Simulation summary

Compound, Space group, Method, Incompressibility [GPa]
Li4CuNb5O10, P-6m2, r2SCAN+U, 170
Ba3Bi4, Fdd2, r2SCAN+rVV10, 28
La4NdRu4As2P2O6, I4mm, DFT (r2SCAN), 89
aluminum monosulfide (AlS), Pnnm, DFT (r2SCAN), 39
B1 Ta2 W2, Cmcm, DFT (r2SCAN), 284
F12 Ga4 H4 N1, I-43m, DFT (r2SCAN), 104
Cl6 Ge3 Te2, P-3, r2SCAN+rVV10, 11
Fe2Co3Al, I4/mmm, DFT (r2SCAN), 206
Hf4 N15 Sc8 Zn1 Zr2, I4/m, DFT (r2SCAN), 235
Bi2 Mg1 Na1 Te6 Y6, P3m1, r2SCAN+rVV10, 48
B3 Be1 Mn4, Imm2, DFT (r2SCAN), 180
LiAgIn2S4, I-4, r2SCAN+rVV10, 50
Hf1 Na2 Ni1 O4, P2/m, DFT (r2SCAN), 116
Ga1 Se1 Si1, R-3m, r2SCAN+D4, 38
N2 Ta1 W1, P63/mmc, DFT (r2SCAN), 380
Be2 Nb3 Si2, Immm, DFT (r2SCAN), 190
VS2, I-4m2, DFT (r2SCAN), 49
Al13 Cu2 W5, I4/m, DFT (r2SCAN), 168
Y7ScO12, C2/c, DFT (r2SCAN), 151
Zn2Ga4O7F, R3m, DFT (r2SCAN), 168
Al1 B1 Y3, Pm-3m, DFT (PBEsol), 64
Li1 O1 Sr1, P4/nmm, DFT (r2SCAN), 49
B1 Ni4 Si1, P21/m, DFT (r2SCAN), 228
PdF2, Pa-3, DFT (r2SCAN), 117